DFT results

tetragonal Pb3S2Se [P4/mmm, No. 123] by r2SCAN => hole eff. mass (directional harmonic avg.) 0.137 m_0
orthorhombic ordered In0.5Ga0.5P0.5As0.5 [P2221, No. 17] by SCAN (remark: doubtful: it includes the strain energy of another functional's geometry) => formation enthalpy -0.34 eV per atom
Mo3WO12 [P1] by PBEsol => formation enthalpy -2.03 eV per atom
Fr2MoOI5 [I4mm], -3% uniaxial strain along [110] by HSE06 (remark: not the ground state) => calculated bandgap 1.63 eV
rhombohedral Pd3PtSr2 [R-3m, No. 166], -0.8% biaxial strain in the (10-10) plane by r2SCAN => softest optical mode frequency at q = 0 (negative if unstable) 77.43 cm^-1
hexagonal CdBaOSe [P63mc, No. 186], +1.5% biaxial strain in the (0001) plane by r²SCAN+D4 (remark: without LO-TO splitting) => highest-frequency Γ mode without LO–TO splitting 511 cm^-1
orthorhombic Rh3MgB [Amm2, No. 38] by HSE06 => volume 13.0 Å^3/atom
monoclinic TaB3 [C2/m, No. 12], on the lattice of VB3 by PBEsol => bulk resistivity at room temperature 6.5 μΩ cm